DFT results

Task: estimate the DFT-r2SCAN result for CaPdIn [Pnma].
Answer: shear modulus 25 GPa and Young's modulus of elasticity 66 GPa

Q: What does r2SCAN+U give for Li4V3OF11 [P1]?
A: The shear modulus is 37 GPa and the Young's modulus of elasticity is 94 GPa.

Q: What does r2SCAN+rVV10 give for CuSb [P63/mmc]?
A: The shear modulus is 30 GPa and the Young's modulus of elasticity is 83 GPa.

Q: What does DFT-r2SCAN give for CaInO(BO3) [Pnma]?
A: The shear modulus is 50 GPa and the Young's modulus of elasticity is 132 GPa.

Q: What does DFT-r2SCAN give for CaGaP [Pnma]?
A: The shear modulus is 37 GPa and the Young's modulus of elasticity is 92 GPa.

Q: What does DFT-r2SCAN give for Nb4N5 [I4/m]?
A: The shear modulus is 172 GPa and the Young's modulus of elasticity is 431 GPa.

Q: What does r2SCAN+D4 give for Sb4S3 [Pnma]?
A: The shear modulus is 6 GPa and the Young's modulus of elasticity is 16 GPa.

Q: What does r2SCAN+rVV10 give for Mg2Ni3Sn2 [R3m]?
A: The shear modulus is 49 GPa and the Young's modulus of elasticity is 129 GPa.

Task: estimate the r2SCAN+U result for Mn5VO8 [P-1].
Answer: shear modulus 54 GPa and Young's modulus of elasticity 141 GPa

Task: estimate the DFT-r2SCAN result for MnGaAl3 [Imma].
Answer: shear modulus 51 GPa and Young's modulus of elasticity 127 GPa

Task: estimate the r2SCAN+rVV10 result for Ag2CdSiS4 [I-42m].
Answer: shear modulus 15 GPa and Young's modulus of elasticity 43 GPa

Q: What does r2SCAN+rVV10 give for HgTi5S8 [C2/m]?
A: The shear modulus is 40 GPa and the Young's modulus of elasticity is 100 GPa.